{"compound": "CoNb2O6", "space_group": "Pbcn", "method": "RPBE", "magnetization M [μB/atom]": 0.33}
{"compound": "gadolinium manganite", "space_group": "#62", "method": "PBE0", "magnetization M [μB/atom]": 0.60}
{"compound": "calcite-type nickel carbonate", "method": "r2SCAN+rVV10", "remark": "in its own antiferromagnetic order", "magnetization M [μB/atom]": 0.00}
{"compound": "lutetium nickel borocarbide", "space_group": "#139", "method": "GGA-PBE", "magnetization M [μB/atom]": 0.00}